Computed values

formula, space group, system, functional, remark, average electron effective mass [mₑ]
Cd1 K1 Na1 S4 Sn1, "I-4, No. 82", shear strain of +0.75% between the [100] and [001] directions, PBEsol, -, 0.28
C30H18, "P2_1/c, No. 14", at 4 GPa, r2SCAN+rVV10, -, 1.53
C18H16N2O4, "P-1, No. 2", -, r2SCAN+D3(BJ), doubtful, 2.98
rubidium lithium yttrium chloride (RbLi2YCl6), "R-3, No. 148", -, r2SCAN, doubtful, 2.25
F2 O2 Pd1, "P-1, No. 2", -, r2SCAN+D3(BJ), -, 2.12
Cd1 Se1 Sn1 Te1, "P6_3mc, No. 186", cell parameters taken from SnZnSeTe, HSE06, doubtful, 0.40
sodium chromium selenide (NaCrSe2), "P-3m1, No. 164", -, LDA, doubtful, 0.36
C10H8Br2Cl2N2Pd, "P-1, No. 2", at 2 GPa, vdW-DF-C09, doubtful, 5.80
H1 P1 Rb1, "P1, No. 1", -, r2SCAN, -, 0.53
Al7 P4 Sb3, "R3m, No. 160", -, rev-vdW-DF2, -, 0.36
Na2H16SO12, P-1, +1.5% biaxial strain in the (001) plane, LDA, -, 0.52
calcite-type InBO3, "R-3c, No. 167", -2% [1-100] uniaxial strain, GLLB-SC, -, 0.46
AlAsO4, C2221, -, r2SCAN, -, 0.53
barium strontium bromide (Ba2SrBr6), "P-62m, No. 189", -, vdW-DF3-opt2, -, 0.51
Au1 C6 F5, "Cmcm, No. 63", -, HSE06+D3, -, 0.94
beta-Zn2V2O7, -, shear strain of +1.8% between the [010] and [100] directions, r2SCAN, "doubtful: the cells may differ in a second way, such as a distortion that only some of them made, so their differences needn't come from the stated change", 1.43
Rb3KIn4P4H4, R3m, -, PBEsol, -, 0.13
cadmium tin oxide (CdSn3O4), "I4mm, No. 107", -, HSE06+D3(BJ), -, 0.63
S3 Sb4 Se2, "C2/c, No. 15", -, r2SCAN+D3(BJ), doubtful: two programs disagree under rev-vdW-DF2, 0.68
ordered InOCl0.5Br0.5, "Pmm2, No. 25", cell parameters taken from Tl2O2ClBr, r2SCAN+D3(BJ), -, 0.32
barium strontium tungsten sulfide (Ba2SrWS6), "C2/m, No. 12", -, PBEsol, -, 0.35
O5 Sb1 Sr1 V1, "P-1, No. 2", -, LDA, -, 2.28
ordered CuIn0.5Al0.5SSe, "P1, No. 1", at 4.5 GPa, r2SCAN, -, 0.17
copper manganese oxide (CuMnO2), "P-1, No. 2", "+2% strain along the [100] axis, no transverse cell relaxation", vdW-DF2, -, 1.15